orthorhombic CdCu2S2SiTe2 (space group Fmm2) | DFT-HSE06 (remark: without LO-TO splitting) | highest phonon wavenumber at q = 0 (without LO–TO splitting) 460 1/cm
tetragonal CdTe2Zn (space group I-42d) | r2SCANh (remark: without LO-TO splitting) | highest phonon wavenumber at q = 0 (without LO–TO splitting) 176 1/cm
orthorhombic HgMg2Te3 (space group Imm2) | HSEsol (remark: without LO-TO splitting) | highest phonon wavenumber at q = 0 (without LO–TO splitting) 257 1/cm
rhombohedral Gd6O12Te (space group R-3) | DFT-r2SCAN (remark: without LO-TO splitting) | highest phonon wavenumber at q = 0 (without LO–TO splitting) 685 1/cm